Within DFT-PBEsol, a (100) slab of tetragonal Ag$_2$LaZn$_2$ (space group I4/mmm) (6.4 Å thick film) is found to have a density of states within about 0.2 eV of the Fermi energy of 0.726 states/eV per atom.